Simulation summary

[r²SCAN + T-matrix] MgO [Fm-3m], Hf on Mg's site, charge +1, 1 unpaired electron (remark: not checked against measurements; the defect's scattering is probably a little low; a charged defect's resonance can depend on the cell's size; leaves out scattering by the defect's spin or reorientation): lowest frequency of resonant phonon scattering, identified from phase shifts, sharp or broad = 3.8 THz
[r²SCAN + T-matrix] cubic BAs [F-43m], W on B's site, charge -1, W relaxed off the site, like an interstitial beside a vacancy (remark: not checked against measurements; rough, as its electronic state depends on the k-points): lowest frequency of resonant phonon scattering, identified from phase shifts, sharp or broad = 2.2 THz